Task: estimate the r²SCAN+U result for W$_2$MnBa$_4$LiO$_{12}$ (P3m1, No. 156).
Answer: V/N 14 Å³ per atom

Task: estimate the r²SCAN+rVV10 result for Bi$_3$Ag$_3$NiSc (Pmm2, No. 25).
Answer: mass per unit volume 9.73 g/cm3, signed distance to the hull of all other phases (positive above) 43 meV/atom, atomisation energy per atom 3.51 eV per atom and D(E$_F$) 0.20 per eV per atom

Task: estimate the r²SCAN+rVV10 result for FeTiAsSe2 (C2/m).
Answer: max. atomic moment 2.77 μB, μ$_{0M}$ 0.00 T, magnitude of the spin polarisation P at the Fermi energy 0.00 % and energy by which FM order is favored over the best competing order -15 meV per magnetic atom

Q: What does r²SCAN+rVV10 give for Au$_2$Bi$_5$S$_3$ (Cmmm, No. 65) (no spin)?
A: The V/N is 26 Å³ per atom.